DFT results

Compound, Symmetry, Theory, Result
Sc₃SbAs, "P4/nmm, No. 129", DFT (PBEsol), net magnetic moment 0.00 μB/atom
SrLaSbSe₄, "Pnma, No. 62", r2SCAN+rVV10, density 5.61 g/cm³; energy above competing phases 11 meV/atom; cohesive energy 4.45 eV/atom